DFT results

We ran r2SCAN meta-GGA on titanium rhodium boride (TiRh$_3$B) [Pm$\bar{3}$m] and found that its polycrystalline P-wave velocity is 6.390 km s⁻¹, its isotropic aggregate V$_S$ is 3.364 km s⁻¹ and its Debye temperature Θ$_D$ from the average sound velocity is 473.2 K. When CrPt$_9$Ag$_2$ intermetallic [P4/mmm] is calculated with MS1, the net spin moment is 0.3 μB per atom.